First-principles data

We ran r2SCAN on ordered ZnS₀.₈Se₀.₂ (space group Cm) and found that its enthalpy of formation is -0.95 eV/atom.

We ran PBE+U on LiCuCoF₆ (space group Cmm2) and found that its enthalpy of formation is -2.30 eV/atom.

We ran MACE-MPA-0 (machine-learned potential) on HfZrNiP (space group P21/m) and found that its enthalpy of formation is -0.98 eV/atom.

When Mg₅In (space group R32) is calculated with PBEsol, the theoretical Eg is 0.00 eV.

When AlB₅N₅P (space group Cm) (+1.5% [100]/[010] shear strain) is calculated with PET-MAD-S 1.6+D3(BJ) (machine-learned potential), the total energy per atom referenced to zero strain is 1.247 meV atom⁻¹ and the shearing stress (τ) is 2.616 GPa.

When MgLi₂ (space group Fd3̄m) is calculated with PET-MAD-S 1.6 (machine-learned potential), the enthalpy of formation is 0.00 eV/atom.

When TlIn2 (space group P6/mmm) is calculated with PET-OMAD-S (machine-learned potential), the enthalpy of formation is 0.02 eV/atom.

We ran r2SCAN on VIrS₄ (space group P2₁/c) (external pressure of 5 GPa) and found that its density of states N(E) averaged over approximately EF ± 0.4 eV is 0.318 states/eV per atom, its spin polarisation near the Fermi level is -25.36 % and its maximum spin magnetic moment on a single atom is 1.921 μ_B.

We ran MACE-MPA-0+D3(BJ) (machine-learned potential) on Ga₂AlP₂As (space group P3m1) and found that its cell volume per atom is 21.0 Å³ per atom.

We ran vdW-DF on Ni3Cu3Sn2 (space group Pmm2) (+3% biaxial strain in the (100) plane, other dimensions held) and found that its theoretical Eg is 0.00 eV.

When ordered Hf₀.₂₅Zr₀.₅Ti₀.₂₅O₂ (space group C222) is calculated with rev-vdW-DF2, the theoretical Eg is 2.90 eV.

We ran PBEsol on HfZrN2 (space group P4/mmm) (at 3 GPa) and found that its lowest Γ-point phonon frequency excluding acoustic modes (imaginary reported as negative) is 179.7 cm-1.